Calculated properties

RPBE//r²SCAN+rVV10 run on SiO₂(101) (α-cristobalite) with a surface hydroxyl density of 4.9 nm⁻² in the form of single silanols, etch step (*NH)(*O)2SiF + HF(g) + NH3(g) → (*O)2SiF2···*NH2 + NH3(g) (HF adding across the Si-N back bond, with NH3 as the proton's relay; NH in place of one of the site's O neighbours), surface area of 1.63 nm² per cell (remark: r2SCAN+rVV10 missed its lab check on barriers; a higher saddle may lie on the way; the saddle covers only a later part of the step) finished: E(TS) − E(adsorbed state) = 0.94 eV, transition-state energy vs. reactants at infinite separation = 0.04 eV, Ea,overall (largest rise from any state to a later one, incl. desorption) = 0.94 eV
r2SCAN meta-GGA run on monoclinic HfO2 (space group P21/c), vacancy of O next to a vacancy of O, on the O site with 4 Hf neighbours at a mean 2.20 Å and the O site with 3 Hf neighbours at a mean 2.08 Å, net spin 0 μB at charge +2 and 1 μB at charge +1, in a metastable form at charge +2 (remark: the pair isn't bound at some charges; from an extrapolated curve; such barriers missed their lab check, and real ones can be far lower) finished: classical electron-capture energy barrier from the crossing of the configuration-coordinate curves, initial charge +2 = 0.34 eV